Simulation summary

## orthorhombic calcium zinc oxysulfide in Pca21, #29
r2SCAN results
me* (DOS): 0.36 m0
effective density of states in the conduction band at room temperature: 5.4e+18 per cm³
splitting between the lowest and second-lowest conduction bands: 0.29 eV
hole effective mass: 1.1 m0
density of states effective mass of holes: 1.2 m0
valence-band effective DOS at room temperature: 3.1e+19 per cm³